Compound	Case	Theory	Remark	b(⁹¹Zr) (axial hf coupling, A∥ = a + 2b) [MHz]
baddeleyite (ZrO2)	fluorine-strontium pair (FO–SrZr), charge 0, spin 1/2, on the O site with 3 Zr at a mean 2.09 Å, about C1 symmetry, nucleus: Zr with 7 O at 2.04 to 2.31 Å, 3.94 Å from the atom with the most spin	DD-PBE0 on HSE06 geometries	this charge is never the stable one; the isotropic part lacks core polarization	-3.96